At the rev-vdW-DF2//r²SCAN+rVV10 level, gaseous InF2(OCH3) (remark: only r2SCAN+rVV10 has a lab check's verdict) shows an energy change on forming the dimer from two monomers, per dimer of -2.16 eV.